Computed values

- a Si dangling bond (backed by two Si and one O) with added H near the interface of HfO2/SiO2 on Si(001), 0.6 Å into the Si from interface 1, the upper (001) face of Si against SiO2: r2SCAN meta-GGA (remark: one site in one model; a lower structure may be missing; the same calculation in HSE06 missed its lab check) hydrogen binding energy (positive when bound, relative to the free atom) for a charge-conserving reaction at q = 0 3.55 eV, binding energy relative to an isolated H atom with the Fermi level at the Si valence band maximum (positive = bound) 3.44 eV, binding energy E_b with respect to a free H atom (E_F at Si mid-gap, E_b > 0 if bound) 3.55 eV, energy required to remove H as a free atom with E_F at the bottom of the Si conduction band 3.55 eV
- Ni-Al compound NiAl in #221, N at a vacancy trap on the Ni sublattice, N adjacent to 1 Ni and 4 Al: r2SCAN meta-GGA shortest N-Ni interatomic distance 1.92 angstrom, shortest N-Al interatomic distance 1.94 angstrom, distance from N to the nearest ideal Ni lattice site (vacant) 1.24 angstrom